{"formula": "SmHfZr4GeNbO16", "sg": "P2", "xc": "r²SCAN", "crystal density [g/cm^3]": 6.43, "energy above the lowest-energy combination of other phases [meV/atom]": 120}
{"formula": "Mg₂HfN₂", "sg": "No. 166", "xc": "r2SCAN+rVV10", "crystal density [g/cm^3]": 6.34, "energy above the lowest-energy combination of other phases [meV/atom]": 107, "cohesive energy E_c [eV per atom]": 5.27, "Fermi-level density of states [per eV per atom]": 0.14}
{"formula": "Ac₂CTe", "sg": "No. 166", "xc": "r²SCAN", "crystal density [g/cm^3]": 8.06, "energy above the lowest-energy combination of other phases [meV/atom]": 152, "cohesive energy E_c [eV per atom]": 5.10}
{"formula": "NaYMg₂Cd₄Te₈", "sg": "No. 164", "xc": "r2SCAN+rVV10", "crystal density [g/cm^3]": 5.03, "energy above the lowest-energy combination of other phases [meV/atom]": 23, "cohesive energy E_c [eV per atom]": 3.04}
{"formula": "AlRhO₃", "sg": "No. 161", "xc": "r²SCAN", "crystal density [g/cm^3]": 6.18, "energy above the lowest-energy combination of other phases [meV/atom]": 45, "cohesive energy E_c [eV per atom]": 5.59}
{"formula": "HfTi₃N₅", "sg": "No. 12", "xc": "r²SCAN", "crystal density [g/cm^3]": 7.11, "energy above the lowest-energy combination of other phases [meV/atom]": 7, "cohesive energy E_c [eV per atom]": 6.74, "Fermi-level density of states [per eV per atom]": 0.23}
{"formula": "Ni₃CuBe₄", "sg": "No. 229", "xc": "r²SCAN", "crystal density [g/cm^3]": 6.43, "energy above the lowest-energy combination of other phases [meV/atom]": 15, "cohesive energy E_c [eV per atom]": 4.49, "Fermi-level density of states [per eV per atom]": 0.42}
{"formula": "SrCaSn", "sg": "No. 216", "xc": "r²SCAN", "crystal density [g/cm^3]": 3.47, "energy above the lowest-energy combination of other phases [meV/atom]": 74, "cohesive energy E_c [eV per atom]": 3.11}
{"formula": "PbBi₂Te₂Se₂", "sg": "No. 166", "xc": "r2SCAN+rVV10", "crystal density [g/cm^3]": 7.73, "energy above the lowest-energy combination of other phases [meV/atom]": -2, "cohesive energy E_c [eV per atom]": 3.10}
{"formula": "PdPtS₂", "sg": "No. 47", "xc": "r²SCAN", "crystal density [g/cm^3]": 8.08, "energy above the lowest-energy combination of other phases [meV/atom]": 3, "cohesive energy E_c [eV per atom]": 4.43}
{"formula": "Ca₂LaBiTe₂", "sg": "No. 164", "xc": "rev-vdW-DF2", "crystal density [g/cm^3]": 5.64, "energy above the lowest-energy combination of other phases [meV/atom]": 54}
{"formula": "NaCl-type DySb", "xc": "r²SCAN", "crystal density [g/cm^3]": 7.97, "energy above the lowest-energy combination of other phases [meV/atom]": -308, "Fermi-level density of states [per eV per atom]": 0.11}
{"formula": "K₉NaNi₅O₁₀", "sg": "No. 79", "xc": "r2SCAN+U", "crystal density [g/cm^3]": 2.88, "energy above the lowest-energy combination of other phases [meV/atom]": 17}
{"formula": "ZnAl₃ZrN₅", "sg": "No. 4", "xc": "r²SCAN", "crystal density [g/cm^3]": 4.41, "energy above the lowest-energy combination of other phases [meV/atom]": 62, "cohesive energy E_c [eV per atom]": 5.55}
{"formula": "LiMgPt", "sg": "No. 63", "xc": "GGA-PBEsol", "crystal density [g/cm^3]": 8.28, "Fermi-level density of states [per eV per atom]": 0.28}
{"formula": "Cu₂ZnHfTe₄", "sg": "No. 111", "xc": "r2SCAN+rVV10", "crystal density [g/cm^3]": 6.71, "energy above the lowest-energy combination of other phases [meV/atom]": 50, "cohesive energy E_c [eV per atom]": 3.82}
{"formula": "WReB₄", "sg": "No. 51", "xc": "r²SCAN", "crystal density [g/cm^3]": 12.32, "energy above the lowest-energy combination of other phases [meV/atom]": 4, "cohesive energy E_c [eV per atom]": 7.12, "Fermi-level density of states [per eV per atom]": 0.25}
{"formula": "C14 MgCo₂", "xc": "r²SCAN", "crystal density [g/cm^3]": 5.97, "energy above the lowest-energy combination of other phases [meV/atom]": 24, "cohesive energy E_c [eV per atom]": 3.70, "Fermi-level density of states [per eV per atom]": 0.78}
{"formula": "KCr7O12", "sg": "R-3", "xc": "r²SCAN", "crystal density [g/cm^3]": 5.06, "energy above the lowest-energy combination of other phases [meV/atom]": 183, "cohesive energy E_c [eV per atom]": 5.15, "Fermi-level density of states [per eV per atom]": 0.25}
{"formula": "NiMnO₃", "sg": "No. 161", "xc": "r2SCAN+U", "crystal density [g/cm^3]": 5.72, "energy above the lowest-energy combination of other phases [meV/atom]": 72}
{"formula": "InSi₂P", "sg": "No. 4", "xc": "r2SCAN+rVV10", "crystal density [g/cm^3]": 3.74, "energy above the lowest-energy combination of other phases [meV/atom]": 99, "cohesive energy E_c [eV per atom]": 4.03}
{"formula": "CsPt₉AgSiSb₂", "sg": "No. 38", "xc": "r²SCAN", "crystal density [g/cm^3]": 13.42, "energy above the lowest-energy combination of other phases [meV/atom]": 33, "cohesive energy E_c [eV per atom]": 4.97, "Fermi-level density of states [per eV per atom]": 0.48}
{"formula": "Cs₂K₂CuCdSnAs", "sg": "No. 51", "xc": "r²SCAN", "crystal density [g/cm^3]": 4.01, "energy above the lowest-energy combination of other phases [meV/atom]": 44, "cohesive energy E_c [eV per atom]": 2.10}
{"formula": "Sm₂MnN₂", "sg": "No. 139", "xc": "r²SCAN", "crystal density [g/cm^3]": 7.85, "energy above the lowest-energy combination of other phases [meV/atom]": 14, "Fermi-level density of states [per eV per atom]": 0.14}
{"formula": "NdMoN₃", "sg": "No. 33", "xc": "r²SCAN", "crystal density [g/cm^3]": 7.31, "energy above the lowest-energy combination of other phases [meV/atom]": 16}
{"formula": "SrO₂", "sg": "No. 139", "measured": "density = 4.78 g/cm³ (tetragonal, 298 K)", "xc": "r²SCAN", "crystal density [g/cm^3]": 4.76, "energy above the lowest-energy combination of other phases [meV/atom]": 9, "cohesive energy E_c [eV per atom]": 4.58}
{"formula": "Cu3In", "sg": "I4/mmm", "xc": "LDA", "crystal density [g/cm^3]": 9.68, "energy above the lowest-energy combination of other phases [meV/atom]": 44, "Fermi-level density of states [per eV per atom]": 0.27}
{"formula": "RbNaAu₄", "sg": "No. 216", "xc": "r²SCAN", "crystal density [g/cm^3]": 11.27, "energy above the lowest-energy combination of other phases [meV/atom]": 73, "cohesive energy E_c [eV per atom]": 2.85, "Fermi-level density of states [per eV per atom]": 0.25}
{"formula": "Ni₃Pt", "sg": "No. 194", "xc": "r²SCAN", "crystal density [g/cm^3]": 12.89, "energy above the lowest-energy combination of other phases [meV/atom]": 32, "cohesive energy E_c [eV per atom]": 4.94, "Fermi-level density of states [per eV per atom]": 0.86}
{"formula": "Lu₂PtTe₂", "sg": "No. 166", "xc": "r2SCAN+rVV10", "crystal density [g/cm^3]": 9.11, "energy above the lowest-energy combination of other phases [meV/atom]": 354, "cohesive energy E_c [eV per atom]": 5.17, "Fermi-level density of states [per eV per atom]": 0.13}
{"formula": "Tl₂TiO₃", "sg": "No. 62", "xc": "r2SCAN+U", "crystal density [g/cm^3]": 7.18, "energy above the lowest-energy combination of other phases [meV/atom]": -46}
{"formula": "YMgAlB₆", "sg": "No. 51", "xc": "r²SCAN", "crystal density [g/cm^3]": 3.81, "energy above the lowest-energy combination of other phases [meV/atom]": -4, "cohesive energy E_c [eV per atom]": 5.61, "Fermi-level density of states [per eV per atom]": 0.11}